- CuNpO2(TeO3)2 (space group P-1, No. 2): r2SCAN+U+rVV10 mean atoms-in-molecules (AIM) basin volume for Cu 12.3 Å3, mean atoms-in-molecules (AIM) basin volume for Np 14.2 Å3, mean atoms-in-molecules (AIM) basin volume for Te 17.3 Å3, mean atoms-in-molecules (AIM) basin volume for O 14.5 Å3
- Ba4YPt3O12 (space group C2/m, No. 12): DFT-r2SCAN D(EF) with spin-orbit interaction 0.38 per eV per atom
- YNiAl2 (space group Cmcm): DFT-r2SCAN bare conduction-electron plasma energy Ep 3.93 eV, lowest unscreened intraband plasma energy over electric-field directions 3.07 eV, lowest bulk plasmon energy 14.77 eV, −Re(ε)/Im(ε) at a wavelength of 633 nm 0.05, solar absorptivity of the opaque material 44 %, T_vis of a 10 nm film 24 %
- KDyP4O12 (space group C2/c): DFT-r2SCAN (remark: 4f levels left out) pressure derivative of the band gap 126 meV/GPa, theoretical derivative of the band gap with respect to ln V -4.71 eV, theoretical change in the smallest direct energy gap per unit volumetric strain -4.56 eV, bulk modulus (K) 37.3 GPa
- TiIrCuZn (space group I-4m2, No. 119): DFT-r2SCAN imaginary dielectric function ε2 (interband only) at 0.5 eV 46, imaginary dielectric function ε2 (interband only) at 0.75 eV 41, imaginary dielectric function ε2 (interband only) at 1 eV 32, imaginary dielectric function ε2 (interband only) at 1.25 eV 33, imaginary dielectric function ε2 (interband only) at 1.5 eV 35, imaginary dielectric function ε2 (interband only) at 2 eV 27
- Sc6Co2Cu (space group Immm, No. 71): DFT-r2SCAN theoretical electronic band gap 0.0 eV
- AgSeO4 (space group P-1, No. 2): DFT-r2SCAN average Bader charge of Ag 1.13 e, average Bader charge of Se 2.93 e, average Bader charge of O -1.01 e
- Rb3Zn2F8 (space group R-3m): DFT-HSE06 theoretical electronic band gap 0.0 eV
- Y2O3 (space group R-3c, No. 167): DFT-r2SCAN energy above the ground-state hull 50 meV per atom, E_coh 7.17 eV per atom, density 5.15 g/cm³ [measured: Y2O3 (Ia-3): cohesive energy = 7.257 eV per atom (heats of formation); Y2O3 (cubic, Ia-3): density = 5 g/cm³ (theoretical density, X-ray and pycnometer)]
- FePt2Zn (space group I4/mmm, No. 139): DFT-r2SCAN imaginary dielectric function ε2 (interband only) at 0.5 eV 25, imaginary dielectric function ε2 (interband only) at 0.75 eV 23, imaginary dielectric function ε2 (interband only) at 1 eV 24, imaginary dielectric function ε2 (interband only) at 1.25 eV 22, imaginary dielectric function ε2 (interband only) at 1.5 eV 21, imaginary dielectric function ε2 (interband only) at 2 eV 25
- Zr3CoAl3Sn2 (space group P-62m, No. 189): DFT-r2SCAN bare conduction-electron plasma energy Ep 2.63 eV, lowest unscreened intraband plasma energy over electric-field directions 2.52 eV, lowest bulk plasmon energy 16.08 eV, solar absorptivity of the opaque material 48 %, T_vis of a 10 nm film 23 %, spectral width of the indefinite-permittivity range 0.00 eV
- LaI2 (space group I4/mmm, No. 139): r2SCAN+rVV10 ħω_p 2.46 eV, RMS Fermi velocity 4.75 ×10⁵ m/s, ρλ 39.2 ×10⁻¹⁶ Ω m², plasma frequency along the direction where it is lowest 0.65 eV, largest principal value of ωp 2.98 eV, ρ0λ along the best axis 26.9 ×10⁻¹⁶ Ω m²